Simulation summary

Formula	Functional	Remark	Energy change of the surface reaction, each species adsorbed on its own [eV]
the reaction cyclo[C(C(CH)(CH3))CCHC(CH3)(O)CHCH]* + O* → cyclo[C(C(C)(CH3))CCHC(CH3)(O)CHCH]* + OH* on Ru(10-11)	rev-vdW-DF2	not checked against measurements	0.40